Computed values

Formula	Case	Functional	Remark	Result
reaction Ir(C2H4)2(acac)* → Ir(C2H4)(acac)* + C2H4* on Ir(100)	acac: acetylacetonate	harmonic transition-state theory on rev-vdW-DF2	this method missed its lab check on barriers; it probably has a faster way to split	log10(k$_f$/s⁻¹) at 200 °C 11.7; log10(k$_f$/s⁻¹) at 300 °C 12.0; log10(k$_f$/s⁻¹) at 400 °C 12.2; log10 of the reverse rate coefficient in s⁻¹ per surface site at 300 °C, for unit coverages of the reacting species 0.5; log10 of the reactive uptake coefficient per gas-surface collision at T = 300 °C 0.0
reaction Rh(MeCp)(chd)* → Rh(cyclo[CH2CHCHCHCHCH])(MeCp)* + H* on Rh(211)	chd: 1,3-cyclohexadiene	harmonic transition-state theory on optB88-vdW//rev-vdW-DF2	the same calculation in rev-vdW-DF2 missed its lab check on barriers; an adsorbate's ring lies on the surface, and has nearly left its metal; DFT didn't follow the whole path	log10(k$_f$/s⁻¹) at 200 °C 12.3; log10(k$_f$/s⁻¹) at 300 °C 12.4; log10(k$_f$/s⁻¹) at 400 °C 12.5
decomposition of surface-bound (CH$_3$)$_3$CNH$_2$ to surface-bound (CH$_3$)$_3$CNH and H on Mo(110) with 1.8 coadsorbed CH$_2$CHCHCH$_2$ per nm²	supercell area of 1.12 nm²	harmonic transition-state theory on r²SCAN+rVV10//rev-vdW-DF2	the same calculation in rev-vdW-DF2 missed its lab check on clean surfaces' barriers; the layer has a lower arrangement that the search missed; may be too fast, as any rise to the separated fragments isn't counted	log10(k$_f$/s⁻¹) at 200 °C 7.5; log10(k$_f$/s⁻¹) at 300 °C 8.4; log10(k$_f$/s⁻¹) at 400 °C 9.1